Simulation summary

PW6B95-D3(BJ)//ωB97X-D3(BJ) gives the gas-phase proton-transfer ligand exchange between SiI2(CH3)(N(CH3)2) and HI forming SiI3N(CH3)2 + CH4 (remark: the same calculation in ωB97M-V missed its lab check on activation energies) a ΔH‡ (298 K, singlet path, vs. separated reactants) of 173.7 kJ/mol.